Calculated properties

Within r2SCAN + SOC, AgPO2F2 (C2/c, no. 15) is found to have a bandgap (r2SCAN, SOC included) of 2.20 eV.
C6H4Br2O2S (Cc) was studied in r2SCAN + SOC, where its bandgap (r2SCAN, SOC included) equals 3.18 eV.
Within r2SCAN + SOC, Ag6BrCl5 (P3m1) is found to have a bandgap (r2SCAN, SOC included) of 1.38 eV.
Sr3Mg2Cu2As4 (P-3m1, no. 164) was studied in r2SCAN + SOC, where its bandgap (r2SCAN, SOC included) equals 0.55 eV.
Ba5Ge2Br2 (Cmce, no. 64) was studied in r2SCAN + SOC, where its bandgap (r2SCAN, SOC included) equals 0.33 eV.
Ge2TeS2 (Cc, no. 9) was studied in r2SCAN + SOC, where its bandgap (r2SCAN, SOC included) equals 1.37 eV.
C7H5BrClNO2 (P1, no. 1) was studied in r2SCAN + SOC, where its bandgap (r2SCAN, SOC included) equals 3.56 eV.
Zn2Te2O7 (P1) was studied in r2SCAN + SOC, where its bandgap (r2SCAN, SOC included) equals 2.23 eV.
Within r2SCAN + SOC, C4H2P2OCl4 (P-42_1m, no. 113) is found to have a bandgap (r2SCAN, SOC included) of 3.50 eV.
ordered Na0.5Li0.5HgCl3 (R-3, no. 148) was studied in r2SCAN + SOC, where its bandgap (r2SCAN, SOC included) equals 3.08 eV.
Within r2SCAN + SOC, CNS2F5 (P-1, no. 2) is found to have a bandgap (r2SCAN, SOC included) of 3.54 eV.
Within r2SCAN + SOC, Tl2ScGaCl6 (R-3, no. 148) is found to have a bandgap (r2SCAN, SOC included) of 2.84 eV.
MgSbS2I (C2/m, no. 12) was studied in r2SCAN + SOC, where its bandgap (r2SCAN, SOC included) equals 1.43 eV.
C18H36Cl4N8O6Pt (P-1, no. 2) was studied in r2SCAN + SOC, where its bandgap (r2SCAN, SOC included) equals 2.37 eV.
Within r2SCAN + SOC, Na2PdS2 (Cmc2_1, no. 36) is found to have a bandgap (r2SCAN, SOC included) of 1.19 eV.
Within r2SCAN + SOC, Na2VO2(PO4) (P2_1/c, no. 14) is found to have a bandgap (r2SCAN, SOC included) of 3.65 eV.
Within r2SCAN + SOC, Tl2BaZnF6 (R-3, no. 148) is found to have a bandgap (r2SCAN, SOC included) of 4.40 eV.
C8H15NO2 (P-1) was studied in r2SCAN + SOC, where its bandgap (r2SCAN, SOC included) equals 5.49 eV.
NaSr2YSe4 (P2/m) was studied in r2SCAN + SOC, where its bandgap (r2SCAN, SOC included) equals 1.60 eV.
Within r2SCAN + SOC, ruthenium tetroxide (C2/c, no. 15) is found to have a bandgap (r2SCAN, SOC included) of 2.62 eV.
Within r2SCAN + SOC, C14H16O3S (P-1) is found to have a bandgap (r2SCAN, SOC included) of 3.58 eV.
WTeSe (P-6m2, no. 187) was studied in r2SCAN + SOC, where its bandgap (r2SCAN, SOC included) equals 0.36 eV.
Within r2SCAN + SOC, antimony trisulfide (C2/m, no. 12) is found to have a bandgap (r2SCAN, SOC included) of 1.21 eV. Experimentally, Sb2S3 (orthorhombic, Pnma) has a band gap of 1.7 eV (300 K).
Within r2SCAN + SOC, CuZnGaSe3 (Cm) is found to have a bandgap (r2SCAN, SOC included) of 0.42 eV.
Within r2SCAN + SOC, SrBi2Al2O7 (R32, no. 155) is found to have a bandgap (r2SCAN, SOC included) of 3.72 eV.
Within r2SCAN + SOC, Rb3InBr4 (I4/mmm, no. 139) is found to have a bandgap (r2SCAN, SOC included) of 2.81 eV.
Within r2SCAN + SOC, Cs4Th2(P2S6)3 (P-1) is found to have a bandgap (r2SCAN, SOC included) of 2.74 eV.
Nb3SeI6Br (P3m1, no. 156) was studied in r2SCAN + SOC, where its bandgap (r2SCAN, SOC included) equals 0.58 eV.
YAgSe2 (P-3m1) was studied in r2SCAN + SOC, where its bandgap (r2SCAN, SOC included) equals 1.38 eV.
defect zincblende Si3P4 was studied in r2SCAN + SOC, where its bandgap (r2SCAN, SOC included) equals 0.60 eV.
Within r2SCAN + SOC, Ba7Ti2Ta4O21 (R-3m, no. 166) is found to have a bandgap (r2SCAN, SOC included) of 3.27 eV.
Within r2SCAN + SOC, KPbBr3 (Cmcm) is found to have a bandgap (r2SCAN, SOC included) of 2.46 eV.